According to SevenNet-l3i5 (machine-learned potential), TiNbMo<sub>2</sub> [P2/m, #10] has a Hill-averaged shear modulus G<sub>H</sub> of 28.97 GPa, a modulus of elasticity (Hill average) of 82.43 GPa, a VRH Poisson's ratio of 0.423, a polycrystalline P-wave velocity of 5.090 km s⁻¹, a transverse elastic wave velocity in the polycrystal of 1.862 km s⁻¹ and a Debye characteristic temperature from elastic data of 247.1 K.
In the lab, unstrained SiC (3C, F-43m) shows a smallest direct gap of 6.0 eV (298 K). At the GFN1-xTB (tight binding) level, B1 SiC (under biaxial strain of +3% in the (001) plane, other dimensions fixed) shows a calculated minimum direct band gap of 4.671 eV.
According to WC, FeNbO<sub>4</sub> [Cmcm, #63] has a net magnetic moment μ of 0.81 μB/atom.
According to PBEsol, GaAlO<sub>3</sub> [R32, #155] (R32 atomic arrangement with 12% mixed pairs) has a ΔH<sub>f</sub> of -2.54 eV/atom.